Formula & Case & Theory & Remark & Force constant k of the Cr–O stretch (4 nearest O atoms) [eV/Å²] & k$_{stretch}$(Cr–O) for the 5th–6th nearest O [eV/Å²] \\
\hline
B1 magnesium oxide & Cr replacing Mg, charge q = 0, 2S = 4 & GGA-PBEsol & sensitive to a small gap between the defect's levels & 3.6 & 1.7 \\